Task: estimate the PET-MAD-S 1.6 (machine-learned potential) result for VP in I41md.
Answer: total energy with respect to the NiAs structure type -8.52 meV per atom